Simulation summary

tetragonal Ba2TaSnO6 (P4/mmm, no. 123), +1.5% axial strain along [110] at fixed cross-section | DFT-HSE06 | calculated energy gap 0.0 eV
orthorhombic Ba2Cd3AuGe4 (C222, no. 21) | DFT-r2SCAN | calculated energy gap 0.0 eV